Pb2SrTeO6 in R-3 was studied in DFT-r2SCAN, where its magnetic moment per atom equals 0.00 μB/atom. K2Mo3S13 (potassium molybdenum sulfide) in Cm was studied in DFT-r2SCAN, where its magnetic moment per atom equals 0.00 μB/atom. Within HSEsol, KNa2Sb (potassium sodium antimonide) in Fm-3m is found to have a magnetic moment per atom of 0.00 μB/atom. TlFeF4 (thallium iron fluoride) in P4/mmm was studied in r²SCAN+U, where its magnetic moment per atom equals 0.00 μB/atom. ordered CsI0.8Br0.2 in Immm was studied in r²SCAN+rVV10, where its magnetic moment per atom equals 0.00 μB/atom. Within DFT-r2SCAN, Ir3GaSnS2 in R-3m is found to have a magnetic moment per atom of 0.00 μB/atom. CsRb2Au2Br (cesium rubidium gold bromide) in Cmcm was studied in r²SCAN+rVV10, where its magnetic moment per atom equals 0.00 μB/atom. Within DFT-r2SCAN, FeNiAs2 in Pmn21 is found to have a magnetic moment per atom of 0.48 μB/atom. Lu2ZnTiO6 in R3 was studied in DFT-r2SCAN, where its magnetic moment per atom equals 0.00 μB/atom. Sr2Bi2Sn3I10 (strontium bismuth tin iodide) in R3m was studied in r²SCAN+rVV10, where its magnetic moment per atom equals 0.00 μB/atom. LaUSi2Te6 in P2/c was studied in DFT-PBE, where its magnetic moment per atom equals 0.00 μB/atom. SrCaHf2O6 (strontium calcium hafnium oxide) in Pmn21 was studied in DFT-r2SCAN, where its magnetic moment per atom equals 0.00 μB/atom.